Calculated properties

At the r2SCAN+rVV10 level, the band of the symmetric N-H stretch of weakly hydrogen-bonded NH2 bonded to Al and Hf (one mode per cell) at the reacting site after the step N-H* + Hf(NEtMe)4 → N-Hf(NEtMe)3* + HNEtMe on saturated AlN(10-10) with one Al–NH2 bond per topmost Al and one N–H bond per topmost N (cell area 0.9 nm²) (remark: noisy force constants; the product may have lower forms) shows a Cartesian interatomic force constant along the bond of 37.9 eV/Å².